First-principles data

r2SCAN-D4//ωB97X-D3(BJ) gives the gas-phase dissociative electron attachment e⁻ + MgCl(NEt2) → MgCl + NEt2⁻ (remark: not checked against measurements) an E<sub>th</sub> (thermochemical, 0 K) of 2.15 eV.
PBE0-D3(BJ)//ωB97X-D3(BJ) predicts that gas-phase dissociative attachment (e + C<sub>2</sub>HCl<sub>3</sub> → Cl + CCl<sub>2</sub>CH⁻, anion made up of weakly associated fragments) (parent molecule: trichloroethylene) (remark: not checked against measurements) has an E<sub>th</sub> (thermochemical, 0 K) of 1.29 eV.
B2GP-PLYP-D3(BJ)//ωB97X-D3(BJ) gives the gas-phase reaction e + YOCl → YCl + O⁺ + 2e (remark: not checked against measurements) an E<sub>th</sub> (thermochemical, 0 K) of 20.23 eV.
r2SCAN-D4//ωB97X-D3(BJ) predicts that the gas-phase dissociative ionization e⁻ + CoH(chd) → Co(chd) + H⁺ + 2 e⁻ (chd: 1,3-cyclohexadiene) (remark: not checked against measurements; a ground state's spin is unsure) has an E<sub>th</sub> (thermochemical, 0 K) of 16.73 eV.
CCSD(T)//ωB97X-D3(BJ) predicts that the gas-phase ion-pair formation e⁻ + InMeI → InMe⁺ + I⁻ + e⁻ (remark: not checked against measurements) has an E<sub>th</sub> (thermochemical, 0 K) of 6.04 eV.
ωB97M-V//ωB97X-D3(BJ) gives the gas-phase dissociative electron attachment e⁻ + SnCl3(NMe2) → SnCl2(NMe2)⁻ + Cl (remark: not checked against measurements) an E<sub>th</sub> (thermochemical, 0 K) of 0.16 eV.
CCSD(T)//ωB97X-D3(BJ) gives the loss of H⁻ from SeH(NH<sub>2</sub>) on gas-phase electron attachment to leave neutral Se(NH<sub>2</sub>) (remark: not checked against measurements) an E<sub>th</sub> (thermochemical, 0 K) of 2.11 eV.
B2GP-PLYP-D3(BJ)//ωB97X-D3(BJ) predicts that the gas-phase dissociative electron attachment e⁻ + SiF3O → SiF3 + O⁻ (remark: not checked against measurements) has an E<sub>th</sub> (thermochemical, 0 K) of 3.48 eV.
ωB97M-V//ωB97X-D3(BJ) gives the gas-phase dissociative ionization e⁻ + SiMeBr2 → SiMeBr + Br⁺ + 2 e⁻ (remark: not checked against measurements) an E<sub>th</sub> (thermochemical, 0 K) of 14.19 eV.
B2GP-PLYP-D3(BJ)//ωB97X-D3(BJ) predicts that the gas-phase dissociative ionization e⁻ + TiCl3(OH) → TiCl2(OH) + Cl⁺ + 2 e⁻ (remark: not checked against measurements) has an E<sub>th</sub> (thermochemical, 0 K) of 16.91 eV.
B2GP-PLYP-D3(BJ)//ωB97X-D3(BJ) gives gas-phase dissociative attachment (e + HfF<sub>4</sub>(PH<sub>3</sub>) → F + HfF<sub>3</sub>(PH<sub>3</sub>)⁻, anion made up of weakly associated fragments) (remark: not checked against measurements) an E<sub>th</sub> (thermochemical, 0 K) of 6.08 eV.
ωB97M-V//ωB97X-D3(BJ) predicts that the gas-phase ion-pair formation e⁻ + Zn(nPr) → Zn⁺ + nPr⁻ + e⁻ (remark: not checked against measurements) has an E<sub>th</sub> (thermochemical, 0 K) of 9.96 eV.
PBE0-D3(BJ)//ωB97X-D3(BJ) gives the gas-phase dissociative electron attachment e⁻ + Mg(OH)(OtBu) → Mg(OtBu)⁻ + OH (remark: not checked against measurements) an E<sub>th</sub> (thermochemical, 0 K) of 3.15 eV.
B2GP-PLYP-D3(BJ)//ωB97X-D3(BJ) gives the gas-phase dissociative electron attachment e⁻ + CuMe2 → CuMe⁻ + CH3 (remark: not checked against measurements; the double hybrid and the other functionals disagree) an E<sub>th</sub> (thermochemical, 0 K) of 0.07 eV.
r2SCAN-D4//ωB97X-D3(BJ) gives the gas-phase dissociative ionization e⁻ + Ti(tBu)Cl3 → TiCl3 + tBu⁺ + 2 e⁻ (remark: not checked against measurements) an E<sub>th</sub> (thermochemical, 0 K) of 8.76 eV.
B2GP-PLYP-D3(BJ)//ωB97X-D3(BJ) predicts that the gas-phase reaction e + AsCl<sub>2</sub>(NCO) → AsCl(NCO) + Cl⁺ + 2e (remark: not checked against measurements) has an E<sub>th</sub> (thermochemical, 0 K) of 16.02 eV.